First-principles data

1. tetragonal BaCu4Se3 in P4/mmm: DFT (r2SCAN) enthalpy of formation -0.7 eV/atom
2. K2NiF4-type Cs2CdCl4 in I4/mmm: DFT (r2SCAN) r2SCAN electronic dielectric constant 2.74
3. PtPb3 in R-3, (0001) surface: RPBE RPBE-calculated hydrogen adsorption energy ΔE_H* 0.19 eV
4. 2H-MoS2 (0001) surface in P6_3/mmc: r2SCAN+D4 specific surface energy 0.2 J/m^2
5. alpha′-Ga2S3 in Cc: r2SCAN+rVV10 ρ_calc 3.65 g/cm³, energy above the convex hull of competing phases -36 meV atom⁻¹, cohesive energy of the solid 3.87 eV/atom [expt.: density = 3.77 g/cm³ (monoclinic, wurtzite superstructure), cohesive energy = 3.92 eV per atom (heats of formation)]
6. tetragonal BPS4 in I-4: r2SCAN+rVV10 ρ_calc 2.52 g/cm³, energy above the convex hull of competing phases -28 meV atom⁻¹, cohesive energy of the solid 4.05 eV/atom [expt.: BPS4 (α, orthorhombic, I222): density = 1.98 g/cm³ (experimental, not X-ray)]
7. orthorhombic Rb2ZrO3 in Cmcm, gap: HSE06: the Bethe-Salpeter equation (on r2SCAN's bands, from HSE06's gap) E_opt (lowest bright exciton, band gap from HSE06) 4.21 eV
8. Zn-doped GaP (1×10¹⁷ cm⁻³) under +0.19% strain: effective-mass theory with HSE06 parameters and dopant level (remark: the next with an even envelope) ΔE to the next level 10.4 meV